Calculated properties

With r2SCAN+rVV10, we obtain for LiYbBi (Pnma) a volume of 24.7 Å³/atom. With r2SCAN+D4, we obtain for Th₂GeI₂ (R3̄m) a shear modulus of 13 GPa and a Young's modulus of 34 GPa. Calculations on monoclinic zinc tungstate with r2SCAN+rVV10 yield an energy of formation of -2.19 eV/atom. When ZnWO4 (P2/c) is measured, the formation enthalpy is -293 kcal/mol (298 K). Calculations on the (21-31) surface of Ir3Te8 (R-3) with r2SCAN+rVV10 yield a surface energy of 0.87 J/m2.